Q: What does PBEsol give for a W vacancy in a stack of monoclinic HfO2(010) between W(110) electrodes (electrode surface layer at interface 1, local coordination 2×O + 8×W, areal concentration 9.4×10¹³ cm⁻²) (remark: one site in one model; only its sign was checked against measurements)?
A: The shift of the metal/oxide barrier for electrons (positive toward higher effective work function) is -0.07 eV.

Q: What does rev-vdW-DF2//r2SCAN+rVV10 give for the reaction CoCp(CO)2 → Co(CO)2* + C5H5* (CoCp(CO)2 = dicarbonyl(cyclopentadienyl)cobalt) on amorphous Al₂O₃ with 7.2 OH/nm² (in-plane cell area 1.11 nm²) (remark: not checked against measurements; one patch of a glass that a learned potential made; other bonds change too; the product is barely a minimum; the slab has a lower form)?
A: The reaction energy with the products still adsorbed, referenced to the separated reactants is 1.53 eV.

Task: estimate the scalar-relativistic r2SCAN result for a neutral Li atom interacting with a neutral F atom in vacuum (lowest electronic state located, positive if the negative end points away from F).
Answer: dipole moment μ at an interatomic distance of 0.6 Å 3.25 D, dipole moment μ at an interatomic distance of 0.7 Å 0.74 D, dipole moment μ at an interatomic distance of 0.8 Å -1.57 D, dipole moment μ at an interatomic distance of 0.9 Å -2.93 D, dipole moment μ at an interatomic distance of 1 Å -3.68 D and dipole moment μ at an interatomic distance of 1.1 Å -4.21 D

Q: What does rev-vdW-DF2 give for the reaction (EtCp)* → cyclo[C(CHCH3)CHCHCHCH]* + H* on Ru/Si-terminated CsCl-type RuSi(110) (remark: not checked against measurements)?
A: The reaction energy for separately adsorbed reactants and products is 0.29 eV.

Q: What does r2SCAN give for an O atom (bonded to 3 In and 1 Zn; 3.83 Å from the defect) at interstitial H (charge -1; as H on metal; nearest metals Zn at 1.7 Å, In at 1.8 Å, Zn at 2.6 Å, Zn at 3.1 Å and Ga at 3.2 Å) in a-In–Ga–Zn–O with cation ratio In:Ga:Zn = 5:1:3 (remark: such values missed their lab check; a learned potential made the glass; usually not the lowest form at this charge)?
A: The ¹⁷O quadrupole coupling C_Q (eQV_zz/h) is -2.29 MHz and the asymmetry parameter η of the electric field gradient tensor is 0.84.

Task: estimate the ωB97M-V//ωB97X-D3(BJ) result for the removal of one neutral iodine atom from a free, rearranged FeI₂(CO)₂⁺ ion to leave FeI(CO)₂⁺ (remark: not checked against measurements; spin-contaminated).
Answer: dissociation energy (T = 0 K) 1.15 eV

Task: estimate the HSE06 result for monoclinic (P21/c) Hf0.5Zr0.5O2 with Tm on 18.8% of the cation sites and compensating vacancies on 4.69% of the O sites (stress-free, one quasi-random Hf13Zr13Tm6O61 cell).
Answer: average low-frequency dielectric constant at constant strain 17.1, minimum principal value of the static relative permittivity tensor at fixed strain 15.3, intermediate principal clamped static permittivity ε^S 17.6 and greatest principal value of the static relative permittivity tensor at zero strain change 18.5

Q: What does LDA give for the antipolar Pbca phase of Hf₀.₅Zr₀.₅O₂ with Al substituted on 6.25% of the cation sites and 1.56% of the O sites vacant for charge compensation (in-plane cell vectors of the polar phase's (001) plane scaled by -1% biaxial strain, own orientation of lowest energy, one special quasi-random Hf₁₅Zr₁₅Al₂O₆₃ cell) (remark: not checked against measurements)?
A: The pseudocubic lattice parameter, shortest axis is 4.928 Å, the intermediate axis length of the pseudocubic unit cell is 5.033 Å and the longest pseudocubic axis is 5.127 Å.